Calculations on an O atom (neighbours Ga at 1.87 Å (which has 3 O), Ga at 1.89 Å (4 O), In at 2.06 Å (6 O); 2.97 Å from the defect) at an O vacancy (charge +1; the missing O was bonded to 3 In and 1 Ga; nearest metals Ga at 1.8 Å, In at 2.3 Å, In at 2.5 Å, In at 2.7 Å and Ga at 3.3 Å) in underdense amorphous InGaZnO4 of density 5.53 g/cm³ with HSE06 on r2SCAN geometries (remark: a learned potential made the glass; this form is never the stable one in HSE06) yield a site-projected s spin magnetisation (PAW sphere) of 0.004 electrons and an α minus β p-electron population in the atom's PAW sphere of 0.048 electrons.
With LC-ωPBE-D3(BJ)/SMD//B3LYP-D4, we obtain for Ge–O bond scission by HF in water for GeH(GeH3)2–OH (a cluster model of Ge) (explicit solvation by 3 further H2O, 1 mol dm⁻³ etchant, by an associative mechanism) (remark: this method missed its lab check) a Δ‡G at 25 °C (greatest increase from the reactants or any preceding local minimum) of 64.0 kJ mol⁻¹ and a log₁₀(k_TST/s⁻¹) per bond (25 °C, [etchant] = 1 M) of 1.6.
With HSE06 (partly with r2SCAN force constants) + T-matrix and Boltzmann transport, we obtain for a W-on-Ga substitution in wurtzite gallium nitride (P6_3mc, #186) (direction-averaged, q = +3, n_def = 1e20 cm⁻³, carrier-phonon scattering not included) (remark: the same calculation in r2SCAN missed its lab check on dopants that give free carriers; the defect's scattering is probably a little low; from a small supercell, whose images affect the defect strongly) a lattice thermal conductivity at 300 K with a boundary scattering length of 20 nm of 13.7 W/mK, a lattice thermal conductivity at 300 K with a boundary scattering length of 100 nm of 25.4 W/mK and a lattice thermal conductivity at 300 K with a boundary scattering length of 1000 nm of 45.3 W/mK.
With LAK on r2SCAN geometries, we obtain for an O atom (bonded to 3 Ga; 2.81 Å from the defect) at an O vacancy (charge 0; the missing O was bonded to 2 In and 1 Ga; nearest metals Ga at 1.5 Å, In at 1.8 Å, In at 2.5 Å, Ga at 3.4 Å and Zn at 3.5 Å) in amorphous indium gallium zinc oxide with an atomic ratio of In:Ga:Zn = 3:1:2 (remark: such values missed their lab check; a learned potential made the glass) a C_Q(¹⁷O) of 5.85 MHz.
Calculations on an isolated system of one neutral carbon atom and one neutral strontium atom (lowest-energy electronic solution found, classical scattering integral over the repulsive part of the pair potential, energy as E_CM) with scalar-relativistic PBE0 (remark: not checked against measurements) yield a transport cross section at 100 eV of 2.52 Å², a transport cross section at 300 eV of 1.45 Å², a transport cross section at 1000 eV of 0.655 Å² and a transport cross section at 3000 eV of 0.280 Å².
With rev-vdW-DF2//r2SCAN+rVV10, we obtain for acetone adsorbed on amorphous SiO2 with 4.1 Si-CH3 per nm² (coverage 0.69 per nm², intact) (remark: not checked against measurements; one small patch, and a learned potential made the glass; at best metastable, as a reacted form is lower in r2SCAN+rVV10) an adsorption energy E_ads (negative = exothermic) of -0.47 eV.
With r2SCAN+rVV10, we obtain for the reaction HfH3* + F* + H2(g) → HfH4* + HF(g) at a top Hf atom (originally bonded to 5 F and 1 O) on amorphous HfO2 with 6.7 F per nm² (1.19 nm² cell) (remark: not checked against measurements; one patch of a glass that a learned potential made; the surface is metastable, as it has a lower form) a ligand uptake energy (negative = exothermic) of 2.24 eV.
Calculations on the removal of one surface atom as NiCl2(g) on NiAl(110) + 8.7 Cl/nm² (adsorbed on the bare surface) (0.92 nm² supercell) with r2SCAN+rVV10 (remark: not checked against measurements; an upper bound) yield an energy of removal at the most favourable site found, using surface ligands where any are needed of 4.25 eV.
Calculations on an In atom (bonded to 5 O; 3.10 Å from the defect) at interstitial H (charge +1; as a hydroxyl; nearest metals Zn at 2.5 Å, In at 2.6 Å, In at 2.9 Å, In at 3.1 Å and Ga at 3.2 Å) in amorphous indium gallium zinc oxide with an atomic ratio of In:Ga:Zn = 4:2:3 with HSE06 on r2SCAN geometries (remark: such values missed their lab check, which had only other elements; a learned potential made the glass) yield a ¹¹⁵In quadrupole coupling C_Q (eQV_zz/h) of -350 MHz.
Calculations on Nb5Te4 (I4/m, #87) (relaxed using the r2SCAN functional) with r2SCAN + Boltzmann transport with a constant mean free path (remark: not checked against measurements) yield a transverse orbital magnetoresistance ratio averaged over three axes for field times mean free path of 100 T nm of 1.9 %, a transverse orbital magnetoresistance ratio averaged over three axes for field times mean free path of 1000 T nm of 58 %, a longitudinal orbital MR ratio [ρ(B) − ρ(0)]/ρ(0) at Bℓ = 100 T nm, three-axis mean of 1.0 % and a longitudinal orbital MR ratio [ρ(B) − ρ(0)]/ρ(0) at Bℓ = 1000 T nm, three-axis mean of 23 %.
Calculations on a-In-Ga-Zn-O with an In:Ga:Zn atomic ratio of 1:1:2 with r²SCAN (remark: a learned potential made the glass; sensitive to soft modes) yield an ionic part of the static dielectric constant of 8.0.
Calculations on the gas-phase reaction SiBr4 + NH3 → SiBr3(NH2) + HBr with r2SCAN-D4//PBE0-D3(BJ) (remark: not checked against measurements; the barrier from the reactants' complex may be much higher) yield an apparent enthalpy barrier of the single step at 298 K, relative to infinitely separated reactants of 51.4 kJ mol⁻¹.